{"formula": "AlCd3Pt4", "sg": "I4/mmm, no. 139", "xc": "HSEsol", "density of states within about 0.2 eV of the Fermi level [states/eV per atom]": 0.194, "shear modulus (Hill average) [GPa]": 64.88, "Young's modulus (Hill average) [GPa]": 173.9, "elastic constant C11 [GPa]": 238.9, "elastic constant C12 [GPa]": 145.9, "elastic constant C13 [GPa]": 153.8}
{"formula": "Al2MnTa", "sg": "P4/mmm, no. 123", "case": "in the VMnAl2 lattice", "xc": "r²SCAN", "remark": "doubtful", "elastic constant C33 [GPa]": 227.9, "elastic constant C44 [GPa]": 146.2, "Poisson's ratio (Hill average)": 0.277, "longitudinal speed of sound in a polycrystal [km/s]": 6.012, "transverse speed of sound in a polycrystal [km/s]": 3.339, "elastic Debye temperature [K]": 459.9}
{"formula": "HgRb2F6", "sg": "Fm-3m, no. 225", "case": "+1.6% [001] uniaxial strain, lateral dimensions fixed", "xc": "r²SCAN", "energy relative to the unstrained cell [meV/atom]": -0.193, "uniaxial stress, positive in tension [GPa]": 0.264}
{"formula": "C5H4N2O2", "sg": "P21/m", "case": "-1% uniaxial strain along [010]", "xc": "r2SCAN+D3(BJ)-ATM", "calculated band gap [eV]": 3.12}
{"formula": "TaYN2O", "sg": "Pmc2_1, no. 26", "case": "pressurized to 10 GPa", "xc": "HSE", "electron effective mass [electron masses]": 1.22}
{"formula": "Si3C2", "sg": "I-4m2", "xc": "DFT-LDA", "remark": "doubtful: it includes the strain energy of another functional's geometry", "formation energy [eV per atom]": 0.61}
{"formula": "YbRbBr3", "sg": "Pm-3m, no. 221", "xc": "DD-PBE0", "remark": "4f levels left out", "calculated band gap [eV]": 6.60}
{"formula": "gold monosulfide (AuS)", "sg": "Fm-3m, no. 225", "xc": "HSE06+D3(BJ)", "density of states within about 0.2 eV of the Fermi level [states/eV per atom]": 0.360, "mean Fermi velocity [10⁵ m/s]": 12.04}